compound & space group & case & theory & remark & highest zone-center phonon frequency [cm⁻¹] \\
\hline
CsRbBrI & P4/mmm & -2% uniaxial strain along [100] & optB88-vdW & without LO-TO splitting & 94 \\
BaCaAsH & P63mc & - & MACE-MPA-0 (machine-learned potential) & without LO-TO splitting & 891 \\